Computed values

When the vacancy–H complex (V_O–H_i) in monoclinic ZrO2 (charge -2, spin 1/2, on the O site with 4 Zr at a mean 2.21 Å, about C1 symmetry, nucleus: Zr with 1 H at 1.98 Å and 6 O at 2.12 to 2.31 Å, 3.28 Å from the atom with the most spin) is calculated with HSE06 (remark: not checked against measurements), the e²qQ/h (⁹¹Zr) is -15.5 MHz and the η is 0.59.